Simulation summary

Task: estimate the LAK result for Al₂NiSc in Cmcm (structure optimized with r2SCAN, axes chosen so that b > c > a).
Answer: ballistic-limit conductance per cross-sectional area, current crossing the (111) plane 0.521 ×10¹⁵ S/m²

Q: What does r2SCAN give for vacancy-mediated migration of Hf in Ir in Fm-3m (on the Ir sublattice, in a pair with one Ir vacancy) (remark: this method missed its lab check on differences between solutes)?
A: The Ea for diffusion, equilibrium cv is 4.17 eV and the activation energy of diffusion at a fixed vacancy concentration is 2.51 eV.

Q: What does LAK with a full core hole on r2SCAN geometries give for a hydroxyl's O at interstitial H (charge +1) in amorphous In-Ga-Zn-O (In:Ga:Zn = 1:3:6) (remark: such values missed their lab check; a learned potential made the glass; some sites aren't minima in HSE06; some sites include a lasting rearrangement of the glass)?
A: The onset energy E_onset of the O K absorption edge at 0.25 Mb (average of 15 site values, 1 eV broadening, calibrated against the measured ZnO peak) is 533.53 eV, the onset energy E_onset of the O K absorption edge at 0.25 Mb (smallest of 15 site values, 1 eV broadening, calibrated against the measured ZnO peak) is 532.77 eV, the upper end of the range of oxygen K-edge onsets across 15 sites (defined at 0.25 Mb, 1 eV spectral broadening, energy axis calibrated with the measured ZnO peak) is 534.18 eV, the SD (1σ) of the O K-edge XANES onset energy over 15 sites is 0.39 eV, the average O K-edge NEXAFS onset energy (3 sites each bonded to 1 Ga and 1 Zn, 0.25 Mb cross-section criterion, 1 eV broadening, aligned using the experimental ZnO peak) is 533.51 eV and the average O K-edge NEXAFS onset energy (3 sites each bonded to 1 In and 2 Zn, 0.25 Mb cross-section criterion, 1 eV broadening, aligned using the experimental ZnO peak) is 533.36 eV.

Task: estimate the HISS result for Si-site Sn neighboring Si-site Mg (Sn_Si–Mg_Si) in low quartz (SiO₂) (total magnetization (μB): 0 for q = 0, 1 for q = -1) (remark: it has rearranged away from the named sites; a lower electronic state was found; one vibration describes it poorly; the carrier changes its orbital on the way; such barriers missed their lab check, and real ones can be far lower).
Answer: Marcus barrier for electron capture in charge state 0 0.02 eV, ΔEb for hole capture, q = -1 (classical, from potential energy curves along the configuration coordinate) 0.11 eV and Marcus hole-capture barrier, q = -1 0.01 eV